- Hg2Zn3S5 (Imm2), (100) surface, 7.8 Å film: PET-OMat-S+D3(BJ) (machine-learned potential) surface energy 0.49 J/m2
- AgMg5Rh (P4/mmm), nickel atom occupying a rhodium lattice site (Ni_{Rh}), site fraction 1/4: r2SCAN+rVV10 density of states within about 0.4 eV of the Fermi level 0.404 states/eV per atom
- Y3ZnGa2 (P-3m1), neutral Y vacancy (next to 5 Ga and 3 Zn), 36-atom cell, from the pure elements: r2SCAN formation energy 2.14 eV
- Ag4ClHg2S5Se2Sn2 (P1), pair in the close arrangement: r2SCAN (remark: doubtful) interaction energy of the pair (negative for attraction) -1.245 eV